Calculated properties

| Formula | Space group | Case | Theory | Result |
|---|---|---|---|---|
| ZnCdSe2 | #156 | - | r2SCAN+rVV10 | V/N 25.3 Å3/atom |
| Bi2NdO4I | #123 | at 600 K | r²SCAN | median mean free path of heat carriers 7.5 nm; median group speed of heat-conducting phonon modes 2.0 km/s; median phonon scattering time for heat-carrying modes 4.6 ps |
| Ba4As2S | #122 | - | r2SCAN and r2SCAN+rVV10 | optical permittivity ε_opt 7.48; ionic dielectric constant 14.9; n 2.73; optical birefringence 0.061; sub-gap reflectivity R 0.216; electronic part of the polarisability (αel) 38.6 Å³ per formula unit |
| Ag2InF5 | Cmcm | electrons | r2SCAN+SOC | Seebeck coefficient (1e+18 cm⁻³ doping, 900 K) -555 μV/K; Seebeck coefficient (1e+19 cm⁻³ doping, 900 K) -358 μV/K; Seebeck coefficient (1e+20 cm⁻³ doping, 900 K) -173 μV/K |